According to DFT (r2SCAN), AlCu2(10-10) (space group P-3m1) (3.6 Å thick film) has a specific surface energy of 1.74 J/m².